When rhombohedral CdPb3Se3Te [R3m] is calculated with r2SCAN (remark: without LO-TO splitting), the top zone-centre optical mode is 175 cm^-1. We ran PBEsol on cubic Zr2MoPt [Fm-3m] (remark: without LO-TO splitting) and found that its top zone-centre optical mode is 208 cm^-1. We ran r²SCAN+D3(BJ)-ATM on rhombohedral SrInGaSnO6 [R3] (on the lattice of SrAlInSnO6) (remark: without LO-TO splitting) and found that its top zone-centre optical mode is 708 cm^-1. When cubic Ba2FeInO6 [Fm-3m] is calculated with HSEsol (remark: not the ground state; without LO-TO splitting), the top zone-centre optical mode is 722 cm^-1. When La6As3P [Cm] (+1.5% uniaxial strain along [100], other dimensions held) is calculated with SevenNet-0 (machine-learned potential) (remark: without LO-TO splitting), the top zone-centre optical mode is 218 cm^-1. We ran PET-MAD-S 1.6 (machine-learned potential) on tetragonal MnRe3Ga4Si4 [I4mm] (+1.5% uniaxial strain along [110]) (remark: without LO-TO splitting) and found that its top zone-centre optical mode is 434 cm^-1. We ran r2SCAN on cubic RuGe [Pm-3m] (remark: without LO-TO splitting) and found that its top zone-centre optical mode is 159 cm^-1. We ran vdW-DF-cx on tetragonal Sr3Ca2Bi2O2 [P-4m2] (remark: without LO-TO splitting) and found that its top zone-centre optical mode is 396 cm^-1. When rhombohedral Hg2Zn3SSe4 [R3m] (+1.2% biaxial strain in the (11-20) plane) is calculated with r2SCAN (remark: without LO-TO splitting), the top zone-centre optical mode is 304 cm^-1. When rhombohedral barium hexafluoroplumbate [R-3m] is calculated with r2SCAN (remark: without LO-TO splitting), the top zone-centre optical mode is 531 cm^-1. We ran r2SCAN on monoclinic Ti5Al2 [C2/m] (at 3 GPa) (remark: without LO-TO splitting) and found that its top zone-centre optical mode is 340 cm^-1. We ran PBEsol on cubic Ni7Cu [Fm-3m] (on the lattice of Ni7Ag) (remark: without LO-TO splitting) and found that its top zone-centre optical mode is 270 cm^-1.